First-principles data

1. Ba₃Ca₃As₄P₂ (P-62m), evaluated at temperature T = 300 K: r²SCAN+rVV10 median free path (heat carriers) 27 nm, median speed (heat carriers) 2.2 km/s, median lifetime (heat carriers) 11 ps
2. Mg₂Cd₂Te₃Se (C2), evaluated at temperature T = 300 K: r²SCAN+rVV10 median free path (heat carriers) 130 nm, median speed (heat carriers) 1.8 km/s, median lifetime (heat carriers) 67 ps
3. LaCoSeO₆ (P312), evaluated at temperature T = 300 K: r²SCAN+U median free path (heat carriers) 21 nm, median speed (heat carriers) 3.0 km/s, median lifetime (heat carriers) 8.4 ps
4. La₃ONS₂ (C2/m), evaluated at temperature T = 300 K: r2SCAN median free path (heat carriers) 48 nm, median speed (heat carriers) 2.4 km/s, median lifetime (heat carriers) 18 ps